{"formula": "silver gallium tin selenide (AgGaSnSe4)", "sg": "#82", "xc": "r²SCAN+rVV10 and r²SCAN", "maximum longitudinal piezoelectric modulus e [C/m²]": 0.22, "maximum longitudinal piezoelectric strain constant [pC/N]": 5.1, "largest shear component of the piezoelectric strain tensor [pC/N]": 13.1, "magnitude of the piezoelectric charge constant under hydrostatic pressure [pC/N]": 0.0, "highest longitudinal piezoelectric coefficient g [mV m/N]": 53.5, "highest thickness coupling coefficient k_t² [%]": 0.8}